Simulation summary

When Y4N2S (space group C2/m, no. 12) is calculated with DFT-r2SCAN, the avg. Bader vol. (Y) is 18.0 Å³, the avg. Bader vol. (N) is 17.1 Å³ and the avg. Bader vol. (S) is 26.4 Å³.
When TeO3 (space group C2/m, no. 12) is calculated with r2SCAN+rVV10, the avg. Bader vol. (Te) is 8.8 Å³ and the avg. Bader vol. (O) is 15.1 Å³.
We ran DFT-r2SCAN on the Sr-Rh-Sn compound Sr2RhSn2 (space group C2/m, no. 12) and found that its avg. Bader vol. (Sr) is 21.2 Å³, its avg. Bader vol. (Rh) is 28.2 Å³ and its avg. Bader vol. (Sn) is 36.5 Å³.
We ran r2SCAN+rVV10 on BaCd2SbAs (space group P3m1, no. 156) and found that its avg. Bader vol. (Ba) is 28.1 Å³, its avg. Bader vol. (Cd) is 23.8 Å³, its avg. Bader vol. (Sb) is 39.2 Å³ and its avg. Bader vol. (As) is 33.5 Å³.
When K3MgPu2O9 (potassium magnesium plutonium oxide) (space group Cm, no. 8) is calculated with r2SCAN+U, the avg. Bader vol. (K) is 17.1 Å³, the avg. Bader vol. (Mg) is 5.0 Å³, the avg. Bader vol. (Pu) is 13.3 Å³ and the avg. Bader vol. (O) is 14.4 Å³.
We ran DFT-r2SCAN on the V-Zn compound VZn (space group P21/m, no. 11) and found that its avg. Bader vol. (V) is 12.7 Å³ and its avg. Bader vol. (Zn) is 15.0 Å³.
When Ta3MnB7 (tantalum manganese boride) (space group Cmcm, no. 63) is calculated with DFT-r2SCAN, the avg. Bader vol. (Ta) is 11.8 Å³, the avg. Bader vol. (Mn) is 8.4 Å³ and the avg. Bader vol. (B) is 7.9 Å³.
We ran DFT-r2SCAN on HfZr2Ni2Pd2As4 (space group Pm, no. 6) and found that its avg. Bader vol. (Hf) is 13.8 Å³, its avg. Bader vol. (Zr) is 13.8 Å³, its avg. Bader vol. (Ni) is 13.3 Å³, its avg. Bader vol. (Pd) is 18.0 Å³ and its avg. Bader vol. (As) is 20.9 Å³.
When Ba2La2O5 (barium lanthanum oxide) (space group Pnma, no. 62) is calculated with DFT-r2SCAN, the avg. Bader vol. (Ba) is 26.0 Å³, the avg. Bader vol. (La) is 21.2 Å³ and the avg. Bader vol. (O) is 18.4 Å³.
When La2Y3N4 (lanthanum yttrium nitride) (space group C2/m, no. 12) is calculated with DFT-r2SCAN, the avg. Bader vol. (La) is 24.6 Å³, the avg. Bader vol. (Y) is 15.6 Å³ and the avg. Bader vol. (N) is 16.4 Å³.
When Ca2PtPuO6 (calcium platinum plutonium oxide) (space group C2/m, no. 12) is calculated with r2SCAN+U, the avg. Bader vol. (Ca) is 12.3 Å³, the avg. Bader vol. (Pt) is 20.5 Å³, the avg. Bader vol. (Pu) is 14.3 Å³ and the avg. Bader vol. (O) is 13.6 Å³.
When the La-Co compound La3Co4 (space group Immm, no. 71) is calculated with DFT-r2SCAN, the avg. Bader vol. (La) is 24.2 Å³ and the avg. Bader vol. (Co) is 20.2 Å³.
When marcasite-type RuP2 (space group Pnnm, no. 58) is calculated with DFT-r2SCAN, the avg. Bader vol. (Ru) is 14.1 Å³ and the avg. Bader vol. (P) is 14.8 Å³.
We ran DFT-r2SCAN on Rb3Ag2PdF9 (rubidium silver palladium fluoride) (space group P-3m1, no. 164) and found that its avg. Bader vol. (Rb) is 24.8 Å³, its avg. Bader vol. (Ag) is 15.4 Å³, its avg. Bader vol. (Pd) is 12.2 Å³ and its avg. Bader vol. (F) is 14.3 Å³.
We ran DFT-r2SCAN on La2AgMnSe5 (lanthanum silver manganese selenide) (space group Cmcm, no. 63) and found that its avg. Bader vol. (Ag) is 20.0 Å³, its avg. Bader vol. (La) is 21.9 Å³, its avg. Bader vol. (Mn) is 11.9 Å³ and its avg. Bader vol. (Se) is 28.6 Å³.
When the Ba-Sr-Pt compound BaSr3Pt8 (space group R3m, no. 160) is calculated with DFT-r2SCAN, the avg. Bader vol. (Ba) is 21.6 Å³, the avg. Bader vol. (Sr) is 16.6 Å³ and the avg. Bader vol. (Pt) is 21.5 Å³.
When the Ba-Al-Sn compound Ba2Al7Sn (space group P-4m2, no. 115) is calculated with DFT-r2SCAN, the avg. Bader vol. (Ba) is 27.1 Å³, the avg. Bader vol. (Al) is 22.6 Å³ and the avg. Bader vol. (Sn) is 33.5 Å³.
When AmICl (space group Pnma) is calculated with r2SCAN+rVV10, the avg. Bader vol. (Am) is 23.0 Å³, the avg. Bader vol. (I) is 38.9 Å³ and the avg. Bader vol. (Cl) is 25.4 Å³.
When YRh2Ge2 (yttrium rhodium germanide) (space group P4/nmm, no. 129) is calculated with DFT-r2SCAN, the avg. Bader vol. (Y) is 15.4 Å³, the avg. Bader vol. (Rh) is 20.0 Å³ and the avg. Bader vol. (Ge) is 16.1 Å³.
When Rb4SrMn3F12 (rubidium strontium manganese fluoride) (space group Im-3m, no. 229) is calculated with r2SCAN+U, the avg. Bader vol. (Rb) is 24.9 Å³, the avg. Bader vol. (Sr) is 15.5 Å³, the avg. Bader vol. (Mn) is 9.9 Å³ and the avg. Bader vol. (F) is 15.6 Å³.
When the La-Pt-Ag-Zn compound La2Pt4AgZn3 (space group P-4m2, no. 115) is calculated with DFT-r2SCAN, the avg. Bader vol. (La) is 21.1 Å³, the avg. Bader vol. (Pt) is 23.5 Å³, the avg. Bader vol. (Ag) is 19.0 Å³ and the avg. Bader vol. (Zn) is 13.4 Å³.
We ran r2SCAN+U+rVV10 on CsTl2MnCl5 (cesium thallium manganese chloride) (space group I4/mcm, no. 140) and found that its avg. Bader vol. (Cs) is 35.5 Å³, its avg. Bader vol. (Tl) is 29.8 Å³, its avg. Bader vol. (Mn) is 13.6 Å³ and its avg. Bader vol. (Cl) is 31.3 Å³.
We ran DFT-r2SCAN on the Hf-Fe-Sn compound HfFe6Sn6 (space group P6/mmm, no. 191) and found that its avg. Bader vol. (Hf) is 16.1 Å³, its avg. Bader vol. (Fe) is 13.1 Å³ and its avg. Bader vol. (Sn) is 21.1 Å³.
We ran DFT-r2SCAN on the Ta-Ni-Ga compound TaNi6Ga (space group P-6m2, no. 187) and found that its avg. Bader vol. (Ta) is 12.5 Å³, its avg. Bader vol. (Ni) is 11.4 Å³ and its avg. Bader vol. (Ga) is 11.2 Å³.